First-principles data

When LaScTaIr2 (space group I-4m2) is calculated with r2SCAN, the Ta 5d orbital occupancy per atom is 3.9, the band center ε_5d − EF of occupied Ta states is -2.42 eV, the Ir 5d orbital occupancy per atom is 8.0 and the band center ε_5d − EF of occupied Ir states is -3.12 eV.
We ran r2SCAN on Mg2Pt8Sb (space group P4/mmm) and found that its imaginary dielectric function ε2 (interband only) at 0.5 eV is 66, its imaginary dielectric function ε2 (interband only) at 0.75 eV is 32, its imaginary dielectric function ε2 (interband only) at 1 eV is 33, its imaginary dielectric function ε2 (interband only) at 1.25 eV is 53, its imaginary dielectric function ε2 (interband only) at 1.5 eV is 55 and its imaginary dielectric function ε2 (interband only) at 2 eV is 29.
We ran r2SCAN+rVV10 on Cs2(C6HO4Cl2)2(C6H2O4Cl2)·6H2O (space group P-1, triclinic) and found that its m*_DOS (electrons) is 13 m0, its effective DOS Nc (T = 300 K) is 1.1e+21 cm⁻³, its energy separation to the next conduction band is 0.06 eV, its effective mass of holes is 4.3 m0, its valence-band density-of-states effective mass is 6.0 m0 and its Nv at 300 K is 3.7e+20 cm⁻³.
When V12ZnSn3 (space group Pmmm) is calculated with r2SCAN, the cell volume per atom is 15.4 Å3/atom.
We ran r2SCAN on Ca5Pt4Au (space group P4/mmm, tetragonal) and found that its elastic constant C11 is 112 GPa, its elastic constant C12 is 56.0 GPa, its elastic constant C13 is 52.5 GPa, its elastic constant C33 is 107 GPa, its elastic constant C44 is 35.3 GPa and its elastic constant C66 is 35.8 GPa.
We ran r2SCAN+U shifted to the HSE06 gap on Be3Mn4Si3O12Te (space group P-43n, cubic) and found that its photon energy hν at the 10 per micron onset of direct absorption is 5.16 eV, its α at 589 nm (direct transitions only) is 0.00 per μm and its limiting efficiency of a 0.5-micrometre-thick solar cell based on the direct absorption spectrum is 0.0 %.
We ran r2SCAN on Sr(N3)2 (space group Fddd, orthorhombic) and found that its average partial charge on strontium by Bader partitioning is 1.67 e and its average partial charge on nitrogen by Bader partitioning is -0.28 e.
We ran r2SCAN+U shifted to the HSE06 gap on SrMn2CrF8 (space group Cmmm) and found that its long-wavelength refractive index is 1.48, its ε∞ is 2.18, its real refractive index (589 nm) is 1.49, its Δn(λ → ∞) is 0.029, its birefringence at a wavelength of 589 nm is 0.030 and its constringence is 65.
We ran r2SCAN on Pd6AlSe2 (space group I4mm, tetragonal) and found that its color coordinate L* is 84, its CIE 1976 a* coordinate is 0.00, its CIELAB b* is 4 and its CIELAB chroma C* is 4.
When LaPd4Ga6 (space group P-6m2, hexagonal) is calculated with r2SCAN, the minimum Pd–Ga interatomic distance is 2.55 angstrom and the minimum La–Ga interatomic distance is 3.27 angstrom.
We ran r2SCAN+U+rVV10 on HgMnCl4 (space group R-3m, rhombohedral) and found that its ΔEf is -1.18 eV/atom.
We ran r2SCAN on CrRh3Ir2 (space group P21/m) and found that its unscreened plasma frequency is 5.43 eV, its square root of the mean-square Fermi velocity is 4.15 ×10⁵ m/s, its product of electrical resistivity ρ and carrier mean free path λ is 7.65 ×10⁻¹⁶ Ω m², its smallest principal plasma frequency is 4.52 eV, its ωp,max is 6.08 eV and its ρλ product along the best axis is 6.35 ×10⁻¹⁶ Ω m².